Simulation summary

HSE06 hybrid DFT run on gallium(III) nitride, defect pair of germanium substituting for gallium and a nitrogen vacancy, ground-state structure at each charge state q (remark: not checked against measurements) finished: lowest principal elastic dipole moment at charge 0 (positive sign: defect expands the lattice) = -8.8 eV, intermediate eigenvalue of the elastic dipole tensor in charge state 0 (positive for lattice expansion) = -8.8 eV, largest principal value of the elastic dipole tensor in charge state 0 (positive for lattice expansion) = 14.2 eV
DD-r2SCAN run on monoclinic gallium(III) oxide, defect pair of nitrogen substituting for oxygen and silicon substituting for gallium, ground-state structure at each charge state q (remark: the pair may not be bound; the supercell may bias an open shell's anisotropy; not checked against measurements) finished: lowest principal value of the elastic dipole tensor for q = +1, E_F = E_VBM (positive = expansive) = -5.7 eV, middle eigenvalue of the elastic dipole tensor, charge state +1, E_F at the valence band maximum (positive for lattice expansion) = -2.0 eV, most positive principal value of the elastic dipole tensor for charge state +1, Fermi level pinned at the VBM (positive for an expansive defect) = -1.8 eV
r2SCAN meta-GGA run on 3C-silicon carbide [F4̄3m], fluorine substituting for carbon, ground-state structure at each charge state q (remark: not checked against measurements) finished: lowest principal value of the elastic dipole tensor for q = +3, E_F = E_VBM (positive = expansive) = 5.2 eV, middle eigenvalue of the elastic dipole tensor, charge state +3, E_F at the valence band maximum (positive for lattice expansion) = 7.9 eV, most positive principal value of the elastic dipole tensor for charge state +3, Fermi level pinned at the VBM (positive for an expansive defect) = 7.9 eV
RPBE run on ε-cobalt monosilicide, iron substituting for cobalt (remark: not checked against measurements) finished: algebraically smallest eigenvalue of P_ij, the elastic dipole tensor (positive if the crystal expands) = 0.2 eV, second-largest principal component of the elastic dipole tensor (positive if the defect expands the lattice) = 1.1 eV, highest principal component of the elastic dipole tensor, P_max (positive for expansion of the host) = 1.1 eV
DD-r2SCAN run on cubic yttria, germanium substituting for yttrium, ground-state structure at each charge state q (remark: not checked against measurements) finished: lowest principal value of the elastic dipole tensor for q = +1, E_F = E_VBM (positive = expansive) = -12.1 eV, middle eigenvalue of the elastic dipole tensor, charge state +1, E_F at the valence band maximum (positive for lattice expansion) = -12.1 eV, most positive principal value of the elastic dipole tensor for charge state +1, Fermi level pinned at the VBM (positive for an expansive defect) = -6.7 eV
r2SCAN meta-GGA run on hexagonal La2O3 [P-3m1], vacancy of La next to interstitial H, in its lowest form at each charge (remark: the pair may not be bound; not checked against measurements) finished: lowest principal value of the elastic dipole tensor for q = -4, E_F = E_VBM (positive = expansive) = 6.2 eV, middle eigenvalue of the elastic dipole tensor, charge state -4, E_F at the valence band maximum (positive for lattice expansion) = 21.0 eV, most positive principal value of the elastic dipole tensor for charge state -4, Fermi level pinned at the VBM (positive for an expansive defect) = 21.2 eV
HSE06 hybrid DFT run on ordered Hf₀.₅Zr₀.₅O₂ [Pc], nitrogen interstitial, ordered alloy, lowest-energy configuration for each charge state (remark: the same atoms are lower as another defect; not checked against measurements) finished: lowest principal value of the elastic dipole tensor for q = -3, E_F = E_VBM (positive = expansive) = 7.4 eV, middle eigenvalue of the elastic dipole tensor, charge state -3, E_F at the valence band maximum (positive for lattice expansion) = 17.2 eV, most positive principal value of the elastic dipole tensor for charge state -3, Fermi level pinned at the VBM (positive for an expansive defect) = 26.0 eV
DD-r2SCAN run on monoclinic hafnia [P2₁/c], defect pair of fluorine substituting for oxygen and a nitrogen interstitial, ground-state structure at each charge state q (remark: the pair may not be bound; not checked against measurements) finished: lowest principal value of the elastic dipole tensor for q = +2, E_F = E_VBM (positive = expansive) = -3.6 eV, middle eigenvalue of the elastic dipole tensor, charge state +2, E_F at the valence band maximum (positive for lattice expansion) = 8.0 eV, most positive principal value of the elastic dipole tensor for charge state +2, Fermi level pinned at the VBM (positive for an expansive defect) = 13.1 eV
r2SCAN meta-GGA run on diamond (carbon), substitutional titanium impurity, ground-state structure at each charge state q finished: lowest principal elastic dipole moment at charge 0 (positive sign: defect expands the lattice) = 11.5 eV, intermediate eigenvalue of the elastic dipole tensor in charge state 0 (positive for lattice expansion) = 42.4 eV, largest principal value of the elastic dipole tensor in charge state 0 (positive for lattice expansion) = 42.4 eV
r2SCAN meta-GGA run on aluminum nitride, defect pair of lithium substituting for aluminum and a hydrogen interstitial, ground-state structure at each charge state q (remark: not checked against measurements) finished: lowest principal elastic dipole moment at charge 0 (positive sign: defect expands the lattice) = 5.0 eV, intermediate eigenvalue of the elastic dipole tensor in charge state 0 (positive for lattice expansion) = 8.3 eV, largest principal value of the elastic dipole tensor in charge state 0 (positive for lattice expansion) = 9.1 eV
DD-r2SCAN run on beta-Si3N4 [P63/m], interstitial C, in its lowest form at each charge (remark: the supercell may bias an open shell's anisotropy; not checked against measurements) finished: lowest principal value of the elastic dipole tensor for q = -1, E_F = E_VBM (positive = expansive) = 1.7 eV, middle eigenvalue of the elastic dipole tensor, charge state -1, E_F at the valence band maximum (positive for lattice expansion) = 7.8 eV, most positive principal value of the elastic dipole tensor for charge state -1, Fermi level pinned at the VBM (positive for an expansive defect) = 14.6 eV
r2SCAN meta-GGA run on CuAu-I ordered InGaAs2 [P-4m2], interstitial Cr, an ordered alloy, in the lowest form on its migration path (remark: a rival form or path lies close; not checked against measurements) finished: lowest principal value of the elastic dipole tensor for q = +1, E_F = E_VBM (positive = expansive) = 4.8 eV, middle eigenvalue of the elastic dipole tensor, charge state +1, E_F at the valence band maximum (positive for lattice expansion) = 6.4 eV, most positive principal value of the elastic dipole tensor for charge state +1, Fermi level pinned at the VBM (positive for an expansive defect) = 6.4 eV
DFT (PBEsol) run on WC-type tantalum mononitride, tungsten substituting for tantalum (remark: not checked against measurements) finished: algebraically smallest eigenvalue of P_ij, the elastic dipole tensor (positive if the crystal expands) = -4.1 eV, second-largest principal component of the elastic dipole tensor (positive if the defect expands the lattice) = -3.4 eV, highest principal component of the elastic dipole tensor, P_max (positive for expansion of the host) = -3.4 eV
DFT (PBEsol) run on monoclinic zirconium dioxide [P2₁/c], titanium interstitial, at the energy minimum of the migration path (remark: not checked against measurements) finished: lowest principal value of the elastic dipole tensor for q = +2, E_F = E_VBM (positive = expansive) = -4.0 eV, middle eigenvalue of the elastic dipole tensor, charge state +2, E_F at the valence band maximum (positive for lattice expansion) = 8.2 eV, most positive principal value of the elastic dipole tensor for charge state +2, Fermi level pinned at the VBM (positive for an expansive defect) = 19.0 eV
r2SCAN meta-GGA run on bixbyite indium(III) oxide, fluorine substituting for oxygen, ground-state structure at each charge state q (remark: not checked against measurements) finished: lowest principal value of the elastic dipole tensor for q = +1, E_F = E_VBM (positive = expansive) = 1.3 eV, middle eigenvalue of the elastic dipole tensor, charge state +1, E_F at the valence band maximum (positive for lattice expansion) = 2.3 eV, most positive principal value of the elastic dipole tensor for charge state +1, Fermi level pinned at the VBM (positive for an expansive defect) = 3.2 eV
r2SCAN meta-GGA run on argutite (germania), boron interstitial, at the energy minimum of the migration path (remark: not checked against measurements) finished: lowest principal value of the elastic dipole tensor for q = +3, E_F = E_VBM (positive = expansive) = 13.4 eV, middle eigenvalue of the elastic dipole tensor, charge state +3, E_F at the valence band maximum (positive for lattice expansion) = 13.4 eV, most positive principal value of the elastic dipole tensor for charge state +3, Fermi level pinned at the VBM (positive for an expansive defect) = 15.4 eV
HSE06 hybrid DFT run on θ-aluminum oxide [C2/m], aluminum vacancy, ground-state structure at each charge state q (remark: the supercell may bias an open shell's anisotropy; not checked against measurements) finished: lowest principal value of the elastic dipole tensor for q = -2, E_F = E_VBM (positive = expansive) = -18.6 eV, middle eigenvalue of the elastic dipole tensor, charge state -2, E_F at the valence band maximum (positive for lattice expansion) = 2.3 eV, most positive principal value of the elastic dipole tensor for charge state -2, Fermi level pinned at the VBM (positive for an expansive defect) = 10.7 eV
r2SCAN meta-GGA run on gallium(III) phosphide, defect pair of nitrogen substituting for phosphorus and a hydrogen interstitial, ground-state structure at each charge state q (remark: not checked against measurements) finished: lowest principal value of the elastic dipole tensor for q = -1, E_F = E_VBM (positive = expansive) = -11.4 eV, middle eigenvalue of the elastic dipole tensor, charge state -1, E_F at the valence band maximum (positive for lattice expansion) = -9.7 eV, most positive principal value of the elastic dipole tensor for charge state -1, Fermi level pinned at the VBM (positive for an expansive defect) = -9.4 eV
HSE06 hybrid DFT run on InGaZnO4 [P2/m], Al on Zn's site next to interstitial O, with its cations ordered, in its lowest form at each charge (remark: not checked against measurements) finished: lowest principal value of the elastic dipole tensor for q = +1, E_F = E_VBM (positive = expansive) = 5.2 eV, middle eigenvalue of the elastic dipole tensor, charge state +1, E_F at the valence band maximum (positive for lattice expansion) = 7.0 eV, most positive principal value of the elastic dipole tensor for charge state +1, Fermi level pinned at the VBM (positive for an expansive defect) = 15.3 eV
DFT (PBEsol) run on MnP-type nickel monosilicide, fluorine interstitial, at the energy minimum of the migration path (remark: a rival form or path lies close; not checked against measurements) finished: algebraically smallest eigenvalue of P_ij, the elastic dipole tensor (positive if the crystal expands) = 12.8 eV, second-largest principal component of the elastic dipole tensor (positive if the defect expands the lattice) = 17.7 eV, highest principal component of the elastic dipole tensor, P_max (positive for expansion of the host) = 22.6 eV
HSE06 hybrid DFT run on anatase TiO2 [I41/amd], vacancy of Ti, in its lowest form at each charge (remark: not checked against measurements) finished: lowest principal value of the elastic dipole tensor for q = -4, E_F = E_VBM (positive = expansive) = -1.9 eV, middle eigenvalue of the elastic dipole tensor, charge state -4, E_F at the valence band maximum (positive for lattice expansion) = 18.4 eV, most positive principal value of the elastic dipole tensor for charge state -4, Fermi level pinned at the VBM (positive for an expansive defect) = 18.4 eV
HSEsol run on α-quartz silicon dioxide, cadmium substituting for silicon, ground-state structure at each charge state q (remark: the supercell may bias an open shell's anisotropy; not checked against measurements) finished: lowest principal value of the elastic dipole tensor for q = -1, E_F = E_VBM (positive = expansive) = 0.5 eV, middle eigenvalue of the elastic dipole tensor, charge state -1, E_F at the valence band maximum (positive for lattice expansion) = 2.8 eV, most positive principal value of the elastic dipole tensor for charge state -1, Fermi level pinned at the VBM (positive for an expansive defect) = 10.5 eV
DD-r2SCAN run on silicon, substitutional nickel impurity, ground-state structure at each charge state q (remark: the spin is unsure) finished: lowest principal value of the elastic dipole tensor for q = -2, E_F = E_VBM (positive = expansive) = -6.8 eV, middle eigenvalue of the elastic dipole tensor, charge state -2, E_F at the valence band maximum (positive for lattice expansion) = -6.1 eV, most positive principal value of the elastic dipole tensor for charge state -2, Fermi level pinned at the VBM (positive for an expansive defect) = 1.2 eV
HSE06 hybrid DFT run on HfSiO4 [I41/amd], Sn on Hf's site, in its lowest form at each charge (remark: not checked against measurements) finished: lowest principal value of the elastic dipole tensor for q = -2, E_F = E_VBM (positive = expansive) = 26.5 eV, middle eigenvalue of the elastic dipole tensor, charge state -2, E_F at the valence band maximum (positive for lattice expansion) = 26.5 eV, most positive principal value of the elastic dipole tensor for charge state -2, Fermi level pinned at the VBM (positive for an expansive defect) = 29.7 eV
r2SCAN meta-GGA run on nickel disilicide [Fm3̄m], zirconium substituting for nickel (remark: not checked against measurements) finished: algebraically smallest eigenvalue of P_ij, the elastic dipole tensor (positive if the crystal expands) = 19.5 eV, second-largest principal component of the elastic dipole tensor (positive if the defect expands the lattice) = 24.9 eV, highest principal component of the elastic dipole tensor, P_max (positive for expansion of the host) = 24.9 eV
RPBE run on alpha-molybdenum disilicide [I4/mmm], tin substituting for molybdenum (remark: not checked against measurements) finished: algebraically smallest eigenvalue of P_ij, the elastic dipole tensor (positive if the crystal expands) = 10.5 eV, second-largest principal component of the elastic dipole tensor (positive if the defect expands the lattice) = 19.8 eV, highest principal component of the elastic dipole tensor, P_max (positive for expansion of the host) = 19.8 eV
r2SCAN meta-GGA run on rhodium metal, defect pair of a substitutional zinc impurity and a vacancy, at the energy minimum of the migration path (remark: a rival form or path lies close; the same calculation in PBEsol missed its lab check) finished: algebraically smallest eigenvalue of P_ij, the elastic dipole tensor (positive if the crystal expands) = -8.9 eV, second-largest principal component of the elastic dipole tensor (positive if the defect expands the lattice) = -8.5 eV, highest principal component of the elastic dipole tensor, P_max (positive for expansion of the host) = -8.1 eV
r2SCAN meta-GGA run on zinc telluride, hydrogen interstitial, at the energy minimum of the migration path (remark: a rival form or path lies close; not checked against measurements) finished: lowest principal value of the elastic dipole tensor for q = +1, E_F = E_VBM (positive = expansive) = 5.0 eV, middle eigenvalue of the elastic dipole tensor, charge state +1, E_F at the valence band maximum (positive for lattice expansion) = 5.0 eV, most positive principal value of the elastic dipole tensor for charge state +1, Fermi level pinned at the VBM (positive for an expansive defect) = 6.8 eV